First-principles data

Within DD-RSH-CAM, the Ta interstitial (Ta_i) in β-Si3N4 (remark: a lower state may be missing; this method missed its lab check on levels) is found to have a 0–0 transition energy for hole capture starting from charge state +1 of 3.89 eV, an E_rel (h⁺ capture at q = +1) of 0.62 eV, an average phonon energy for hole capture in charge state +1 of 90 meV, a lower limit on the Huang–Rhys factor for hole capture by a center of charge +1 of 7.0, a classical activation energy for non-radiative capture of a hole by the defect with charge +1 of 4.26 eV and an E_em (radiative h⁺ capture, initial charge +1) of 3.26 eV.
Within r2SCAN+rVV10, tetragonal P42/nmc ZrO2 with Mg substituting 6.25% of the cation sites and charge-compensating vacancies on 3.12% of the O sites (lattice-matched to the polar phase's (111) plane under +2% biaxial strain, own minimum-energy orientation, cation disorder from a single Zr30Mg2O62 SQS) (remark: not checked against measurements; the tetragonal cell is distorted, and is tetragonal only on average) is found to have a shortest edge length of the pseudo-cubic unit cell of 5.112 Å, an intermediate pseudocubic lattice parameter of 5.117 Å and a largest pseudocubic lattice parameter of 5.210 Å.
Within r2SCAN on r2SCAN+rVV10 geometries, the reaction Si-N + NH3 → Si-NH2 + H-N of one molecule with one Si-N bond in amorphous Hf2Si2O5N2 (at the bond with the lowest transition state found) (remark: barely checked against measurements; a learned potential made the glass; probably about 0.2 eV too low, to judge by coupled cluster on molecules; the search is unsure in glasses with a metal; a higher saddle may lie on the way; includes the molecule's move from another atom, where it may react more easily) is found to have a reaction barrier measured from the molecule's most stable state beside the bond of 0.39 eV.
Within HSE06 (partly with r2SCAN force constants) + T-matrix and Boltzmann transport, Zn on Ga's site in zinc-blende GaP (F-43m) (charge -1, no free-carrier scattering, 1e20 defects/cm³) (remark: the same calculation in r2SCAN missed its lab check on dopants that give free carriers; the defect's scattering is probably a little low) is found to have an avg. phonon-defect scattering rate (ΔIFC only, f = 0.5 THz) of 0.0013 ns⁻¹, an avg. phonon-defect scattering rate (ΔIFC only, f = 1 THz) of 0.023 ns⁻¹, an avg. phonon-defect scattering rate (ΔIFC only, f = 1.5 THz) of 0.14 ns⁻¹, an avg. phonon-defect scattering rate (ΔIFC only, f = 2 THz) of 0.85 ns⁻¹ and an avg. phonon-defect scattering rate (ΔIFC only, f = 3 THz) of 19 ns⁻¹.
The reaction Ru(tmm)(CO)3 → C7H5O3Ru* + H* (by C-H scission; Ru(tmm)(CO)3 = tricarbonyl(trimethylenemethane)ruthenium) at a full inhibitor layer of (dimethylamino)trimethylsilane (bound by SiMe3(NMe2) → SiC5H14N* + ½ H2; 2.0 per nm²) on bare Mo(110) (1.54 nm² cell) was studied in optB88-vdW//r2SCAN+rVV10 (remark: not checked against measurements), where its energy change of reaction from isolated reactants to adsorbed products equals -1.18 eV.
substitutional S on Al sites at the Σ3 (111)[1-10] STGB in CsCl-structured RuAl (solute coverage of 1.62 nm⁻²) was studied in RPBE (remark: not checked against measurements), where its ΔE_seg, most stable site, referenced to the like site in bulk RuAl (negative for binding) equals -0.50 eV.
A Si atom (bonded to 3 O at 1.62 Å and 1 Si at 2.44 Å; 1.1 Å from the defect's centre; 2.3 Å into the amorphous SiO2 from the interface) at an O vacancy (charge 0; 1.4 Å into the amorphous SiO2 from the interface) in a stack of SiO2 on Si(001) (model 2) was studied in HSE06 ΔSCF (remark: atoms' shifts narrowly missed their lab check; one small model of the interface; the frozen core made Si's shifts 12% too large in test molecules), where its Si 2p core-level shift relative to the same atom in the defect-free structure equals -0.88 eV.
Substitutional Sb on the B site (Sb_B) in zinc blende BP (F-43m, #216) (defect charge +1, spin magnetic moment 1 μ_B) was studied in DFT (r2SCAN), where its d_NN(Sb–P) equals 2.37 Å, its Sb–P stretching force constant for the nearest P atom equals 14.6 eV/Å², its Sb–P distance (2nd to 4th nearest P atoms) equals 2.38 Å and its radial force constant k_r between Sb and each of the 2nd to 4th closest neighbouring P atoms equals 13.1 eV/Å².
the reaction AlCpCl* → AlCl* + (Cp)* on Al-terminated Al3Ta(110) was studied in r2SCAN+rVV10//rev-vdW-DF2 (remark: this method puts whole depositions too far uphill), where its reaction energy for separately adsorbed reactants and products equals 0.64 eV.
Within LAK on r2SCAN geometries, an O atom (neighbours Ga at 2.04 Å (which has 5 O), In at 2.09 Å (5 O), In at 2.19 Å (6 O), In at 2.32 Å (4 O); 2.78 Å from the defect) at an O vacancy (charge +1; the missing O was bonded to 1 In, 1 Ga and 1 Zn; nearest metals In at 2.0 Å, Zn at 2.0 Å, Ga at 2.6 Å, Ga at 3.2 Å and In at 3.8 Å) in InGaZnO4 quenched into the amorphous state at 3 K ps⁻¹ (remark: not checked against measurements; a learned potential made the glass; it may ionize in a larger cell; this form is never the stable one in HSE06) is found to have a ¹⁷O a_iso of -57.2 MHz, a ¹⁷O HFC tensor principal value of least magnitude of -51.4 MHz, a ¹⁷O hyperfine coupling A_yy (intermediate-magnitude principal value) of -51.6 MHz and a ¹⁷O hyperfine principal value (largest in magnitude) of -68.5 MHz.
the surface reaction NbBr5(ads) + SiH3(ads) → NbBr4(ads) + SiH3Br(ads) on Si-terminated NbSi2(10-12) was studied in harmonic transition-state theory on optB88-vdW//rev-vdW-DF2 (remark: the same calculation in rev-vdW-DF2 missed its lab check on barriers; the surface itself rearranges; the barrier may be too low, as DFT didn't follow the whole path), where its log10 k_fwd (s⁻¹ per site, unit coverages) at 200 °C equals 2.1, its log10 k_fwd (s⁻¹ per site, unit coverages) at 300 °C equals 4.0, its log10 k_fwd (s⁻¹ per site, unit coverages) at 400 °C equals 5.3 and its common logarithm of the rate constant of the back reaction in s⁻¹ per site, at 300 °C and unit coverages equals 2.6.
Within hybrid DFT (HSE06), O interstitial near the SiO2/Si3N4 interface (2.4 Å from interface 1 in a-Si3N4, bonded to 2 Si for q = 0 and to 2 Si for q = -2) (remark: one site in one model; this method missed its lab check; includes rebonding) is found to have a ΔQ = (Σ m_i ΔR_i²)^½ between charge states 0 and -2 of 8.9 amu^½ Å.
Within HSE06 on r2SCAN geometries, an O atom (bonded to 4 Zn; 3.90 Å from the defect) at interstitial H (charge +1; as a hydroxyl; nearest metals Zn at 2.4 Å, Zn at 2.4 Å, Zn at 2.5 Å, Zn at 2.7 Å and Zn at 2.8 Å) in amorphous In-Ga-Zn-O (In:Ga:Zn = 1:1:4) (remark: such values missed their lab check; a learned potential made the glass) is found to have an electric quadrupole coupling constant C_Q of the O-17 nucleus of 2.98 MHz.
Within DFT (PBEsol), YNb6Sn6 (P6/mmm, #191) (at the r2SCAN equilibrium geometry) is found to have a ρ₀λ product along a (constant mean free path approximation) of 41.2 ×10⁻¹⁶ Ω m², a ρλ along the c axis at constant λ of 65.9 ×10⁻¹⁶ Ω m² and a ρ_0λ from the directionally averaged conductivity in the constant-mean-free-path approximation of 47.1 ×10⁻¹⁶ Ω m².
Within PBE0-D3(BJ) on r2SCAN+rVV10 geometries, the reaction Si-H + NH3 → Si-NH2 + H2 of one molecule with one Si-H bond in hydrogenated amorphous silicon nitride (SiN:H) with 20% H (modelled as Si44N62H26) (mean over 3 typical bonds) (remark: the same calculation in r2SCAN+rVV10 missed its lab check on reaction energies; the glass is a bond-switching model; at some sites it includes a lasting rearrangement of the glass) is found to have an overall reaction energy from the separated molecule and glass to the reacted glass and gaseous by-product (negative if exothermic) of -0.38 eV.
Substitutional C on the O site (C_O) in beta-Ga2O3 (C2/m, #12) (three-coordinate oxygen site bonded to two tetrahedral gallium atoms, charge-neutral, carbon displaced from the site on relaxation, orientationally averaged) was studied in PBEsol (partly with r2SCAN force constants) + T-matrix and Boltzmann transport (remark: the same calculation in r2SCAN missed its lab check), where its defect concentration for a 10% reduction in lattice thermal conductivity at 300 K equals 8.5e+19 cm^-3.
electron-impact ion-pair formation from gas-phase GeHBr giving GeBr⁺ and H⁻ was studied in ωB97M-V//ωB97X-D3(BJ) (remark: not checked against measurements), where its thermodynamic threshold energy at 0 K equals 9.24 eV.
ruthenium vacancy defect in the amorphous phase of Ru50Ti50 (site-averaged) was studied in DFT (r2SCAN) (remark: not checked against measurements; a learned potential made the glass; sites were chosen for an easy hop of the host's atom), where its vacancy formation energy with μ_Ru = E_bulk(Ru) equals 1.57 eV.
The reaction O-H* + HfCpCl3 → O-HfCl3* + CpH (HfCpCl3 = trichloro(cyclopentadienyl)hafnium) at a full inhibitor layer of acetic acid (bound by AcOH + OH* → C2H3O2* + H2O; 3.4 per nm²), less one molecule per cell, on a-SiO2 (4.1 OH/nm²) (at a gas pressure of 10 Pa, in a 1.45 nm² simulation cell) was studied in transition-state theory on ωB97M-V//r2SCAN+rVV10 (remark: not checked against measurements; one patch of a glass that a learned potential made; the slab has a lower form; with estimated vibrations), where its log10 of the net turnover frequency in s⁻¹ at 150 °C, neglecting competing reactions equals -8.7, its log10 of the net turnover frequency in s⁻¹ at 250 °C, neglecting competing reactions equals -7.5 and its log10 of the net turnover frequency in s⁻¹ at 350 °C, neglecting competing reactions equals -6.7.
Within r2SCAN+rVV10, a surface O atom (bonded to 2 Zn, and to Al of the adsorbate; 0.2 Å above the adsorbate-free surface's top heavy atom) beside the adsorbed product of the step O-H* + AlCl3 → O-AlCl2* + HCl on hydroxylated wurtzite ZnO(0001) (5.6 bridging OH/nm²) (coverage = 0.92/nm2) (remark: the slab has an unscreened polarization field; the product may have lower forms) is found to have a smallest bond length d(O–Zn) of 1.97 Å, a max. O-Zn bond distance of 2.14 Å and an O–Al(ads) bond length of 1.70 Å.
A C atom (in CH3O3S; bonded to 3 H and S) of the adsorbed product of the step OH* + MeSO3H → O3SMe* + H2O on hydroxylated hexagonal La2O3(0001) with a surface OH concentration of 10.0 × 10¹⁴ cm⁻² (coverage = 0.83/nm2) was studied in r2SCAN on r2SCAN+rVV10 geometries (remark: one of several forms of this termination; the surface is metastable, as it has a lower form; the product may have lower forms), where its ground-state Bader charge of C equals -0.21 e.
Within LAK on r2SCAN geometries, the 4H polytype of SiC (P6₃mc) in which germanium occupies 1.56% of the carbon sites (7.6×10²⁰ dopants per cm³) (neutral impurity under periodic boundary conditions, cubic-like (k) site surrounded by 4 Si, site-symmetry group 3m, cell held at the undoped r2SCAN lattice, without spin-orbit coupling) (remark: not checked against measurements; another form is close in energy, and other methods may prefer it; the valence band edge is ill-defined) is found to have a calculated mean energy of the Ge p level in the gap (above the valence band edge) of 0.020 eV, a calculated bottom of the Ge p level in the gap (above the valence band edge) of -0.08 eV, a calculated top of the Ge p level in the gap (above the valence band edge) of 0.20 eV, an occupied fraction of the Ge p-like level inside the energy gap of 100 % and a share on Ge of the Ge p level in the gap of 27 %.
Within DFT (r2SCAN), Hf2S (P6_3/mmc, #194) (at the r2SCAN equilibrium geometry) is found to have an areal ballistic conductance for transport normal to the (0001) plane of 0.257 ×10¹⁵ S/m², an areal ballistic conductance for transport normal to the (10-10) plane of 0.302 ×10¹⁵ S/m², an areal ballistic conductance for transport normal to the (11-20) plane of 0.305 ×10¹⁵ S/m² and an areal ballistic conductance for transport normal to the (10-11) plane of 0.304 ×10¹⁵ S/m².
F on Si's site in RuSi (Pm-3m) was studied in RPBE (remark: not checked against measurements; may not be converged with the cell's size), where its relative formation energy of F (most stable site = 0) under extreme Ru-rich conditions, at which a native defect forms at no energy cost equals 0.00 eV, its relative formation energy of F (most stable site = 0) under extreme Si-rich conditions, at which a native defect forms at no energy cost equals 1.45 eV and its ΔE_f relative to the most stable F site (midpoint chemical potentials) equals 0.21 eV.
Within harmonic transition-state theory on r2SCAN+rVV10//rev-vdW-DF2, the loss of one O atom from adsorbed CFO to the W(110) surface, leaving CF* and O* (remark: the same calculation in rev-vdW-DF2 missed its lab check on barriers) is found to have a decadic logarithm of the forward rate coefficient in s⁻¹ at 200 °C of 10.7, a decadic logarithm of the forward rate coefficient in s⁻¹ at 300 °C of 11.2, a decadic logarithm of the forward rate coefficient in s⁻¹ at 400 °C of 11.5 and a common logarithm of the rate constant of the back reaction in s⁻¹ per site, at 300 °C and unit coverages of -5.7.
Within hybrid DFT (HSE06), an O atom (bonded to 1 Zn at 1.96 Å and 3 In at 2.12 to 2.37 Å; 6.4 Å into the amorphous In3GaZn2O8 from the interface) in a stack of a-HfO2/a-In3GaZn2O8 stack (remark: one small model of the interface) is found to have an oxygen partial atomic charge (IAO scheme, ground state) of -0.93 e.
Within RPBE on r2SCAN geometries, a recoiling Ge atom in Ge (Fd-3m) (bonded to 4 Ge, 144-atom cell at 0 K, kicked along [-0.04 -0.73 1], 35° from pointing at a bonded neighbour, on a line that passes 0.6 Å from the Ge atom 4.0 Å ahead, one trajectory after a recoil of 51.4 eV) (remark: not checked against measurements) is found to have a stored energy E_stored of the displacement damage after structural relaxation of 4.70 eV.
La on Al's site in α-Al2O3 (R-3c) (charge +2, spin 1, about C1 symmetry, nucleus: O with 3 Al at 1.87 to 1.95 Å, 1 O at 2.12 Å and 1 La at 2.22 Å, 2.12 Å from the atom with the most spin) was studied in PBEsol on HSE06 geometries, where its ¹⁷O isotropic hyperfine coupling constant equals -22.8 MHz, its anisotropic part b of the ¹⁷O hyperfine interaction (A∥ = a_iso + 2b) equals -23.7 MHz, its C_Q(¹⁷O) equals -3.56 MHz and its ∫(ρ↑ − ρ↓) dV over the atom's Voronoi cell equals 0.291 electrons.
Within r2SCAN-D4//ωB97X-D3(BJ), the gas-phase dissociative ionization e⁻ + Zr(MeCp)(OMe) → Zr(OMe)⁺ + MeCp + 2 e⁻ (remark: not checked against measurements) is found to have a thermodynamic threshold energy at 0 K of 10.23 eV.
Within HSE06-D3(BJ)//r2SCAN+rVV10, the reaction [C2H3O2]* + HfCl4 → Cl* + [C2H3O2]HfCl3 at a full inhibitor layer of acetic acid (bound by AcOH + OH* → C2H3O2* + H2O; 3.4 per nm²) on a-WO3 surface (4.1 OH nm⁻²) representing the native oxide of tungsten (1.46 nm² supercell) (remark: not checked against measurements; one patch of a glass that a learned potential made) is found to have an energy change of reaction from isolated reactants to adsorbed products of -0.94 eV and an E(separated products) − E(separated reactants) of -0.13 eV.
The vacancy-H pair (V_O–H_i) in cubic In2O3 (M_tot = 1 μ_B at q = +2, M_tot = 0 μ_B at q = +1, metastable state at q = +1) was studied in DD-r2SCAN (remark: one charge is never the lowest (negative U); the pair isn't bound at some charges; such values missed their lab check), where its E_rel (q = +2, from the q = +1 geometry) equals 0.67 eV, its S (q = +2, from the q = +1 geometry) equals 28, its energy of the effective phonon mode at charge +2, 1D configuration coordinate for the +2/+1 transition equals 18 meV and its energy of the effective phonon mode at charge +1, 1D configuration coordinate for the +2/+1 transition equals 17 meV.
An Au substitutional (Au_Si) in diamond cubic Si (-1 charge state, excluding phonon scattering by free carriers) was studied in HSE06 (partly with r2SCAN force constants) + T-matrix and Boltzmann transport (remark: the same calculation in r2SCAN missed its lab check on dopants that give free carriers; rough, as its electronic state depends on the k-points; the force constants are rough), where its defect concentration for a 10% reduction in lattice thermal conductivity at 300 K equals 6.9e+17 cm^-3 and its defect concentration for a 50% reduction in lattice thermal conductivity at 300 K equals 2e+19 cm^-3.